Simulation summary

According to r2SCAN+U+rVV10, TlSrTiBr6 (Cc) has a nearest neighbours (Ti–Br) of 2.57 Å, a nearest neighbours (Sr–Br) of 3.07 Å and a nearest neighbours (Tl–Br) of 3.20 Å.

At the DFT (r2SCAN) level, Ca2Mg2Zn15 (No. 166) shows a nearest neighbours (Zn–Zn) of 2.58 Å, a nearest neighbours (Mg–Zn) of 2.74 Å and a nearest neighbours (Ca–Zn) of 3.15 Å.

At the DFT (r2SCAN) level, HoMo3B7 (No. 62) shows a nearest neighbours (B–B) of 1.75 Å, a nearest neighbours (Mo–B) of 2.23 Å and a nearest neighbours (Ho–B) of 2.67 Å.

According to r2SCAN+rVV10, (C8H14N2)Br2 (P-1) has a nearest neighbours (H–N) of 1.03 Å, a nearest neighbours (C–H) of 1.08 Å, a nearest neighbours (C–C) of 1.39 Å and a nearest neighbours (H–Br) of 2.31 Å.